Formula; Symmetry; Functional; Debye characteristic temperature from elastic data [K]
tetragonal Ga5P2As3; I-4m2, No. 119; DFT-PBEsol; 368.6
orthorhombic CaCd3O4 (calcium cadmium oxide); Pmmm, No. 47; DFT-PBEsol; 395.2
monoclinic ZnInAl3 intermetallic; Cm, No. 8; DFT-HSE06; 213.6
orthorhombic SnGe3Si6; Imm2, No. 44; DFT (LDA); 445.2